Calculated properties

orthorhombic ErCoSi (space group Pnma, orthorhombic) was studied in r²SCAN (remark: 4f moments left out), where its energetic preference for ferromagnetism over the lowest-lying alternative ordering equals -27 meV per magnetic atom. Within r2SCAN+U, triclinic Ni5OF8 (space group P-1, triclinic) is found to have an energetic preference for ferromagnetism over the lowest-lying alternative ordering of -16.9 meV per magnetic atom. tetragonal MnRuGa2 (space group I4/mmm, tetragonal) was studied in r²SCAN, where its energetic preference for ferromagnetism over the lowest-lying alternative ordering equals -74 meV per magnetic atom. tetragonal MgMn2Rh4Hg2H (space group I4/mmm, tetragonal) was studied in r²SCAN (remark: the magnetic order is undecided), where its energetic preference for ferromagnetism over the lowest-lying alternative ordering equals -4 meV per magnetic atom.